Simulation summary

When Cr2CN (R-3m) (no spin) is calculated with DFT-r2SCAN (remark: doubtful: it includes the strain energy of another functional's geometry), the energy relative to the FM-initialized state is 604.5 meV per Cr atom.

When Cr2CdS4 thiospinel (nonmagnetic calculation) is calculated with DFT-PBEsol (remark: doubtful: it includes the strain energy of another functional's geometry), the energy relative to the FM-initialized state is 1154 meV per Cr atom.

We ran MS2 on CuAl2-type CrSb2 (I4/mcm) (no spin) (remark: doubtful: it includes the strain energy of another functional's geometry) and found that its energy relative to the FM-initialized state is 300.2 meV per Cr atom.

When AgCrSe2 (R3m) (spins alternating (10-11) planes) is calculated with DFT (LDA) (remark: doubtful: it includes the strain energy of another functional's geometry), the energy relative to the FM-initialized state is 22.94 meV per Cr atom.

We ran rSCAN on MgCdCr4Se8 (F-43m) (no spin) (remark: doubtful: it includes the strain energy of another functional's geometry) and found that its energy relative to the FM-initialized state is 1952 meV per Cr atom.

When NbCrO4 (Cmmm) (nonmagnetic calculation) is calculated with DFT-PBE, the energy relative to the FM-initialized state is 1294 meV per Cr atom.

When Cr2Ta3HfC6 (C2) (nonmagnetic calculation) is calculated with DFT-r2SCAN (remark: doubtful: it includes the strain energy of another functional's geometry), the energy relative to the FM-initialized state is 865.6 meV per Cr atom.

When NiAs-type CrSb (P63/mmc) (ferromagnetic (10-10) sheets with alternating magnetization) is calculated with SCAN (remark: doubtful: it includes the strain energy of another functional's geometry), the energy relative to the FM-initialized state is 38.28 meV per Cr atom.

When CrK3F7 (P4/mbm) (nonmagnetic calculation) is calculated with vdW-DF2, the energy relative to the FM-initialized state is 1132 meV per Cr atom.

When CrKS2 (R-3m) (nonmagnetic calculation) is calculated with DFT-PBE, the energy relative to the FM-initialized state is 1357 meV per Cr atom.

We ran PBE+U on CrPS4 (C2/m) (nonmagnetic calculation) (remark: doubtful: it includes the strain energy of another functional's geometry) and found that its energy relative to the FM-initialized state is 3195 meV per Cr atom.

When NbTaCrC3 (Amm2) (nonmagnetic calculation) is calculated with DFT-PBE (remark: doubtful: it includes the strain energy of another functional's geometry), the energy relative to the FM-initialized state is 373.0 meV per Cr atom.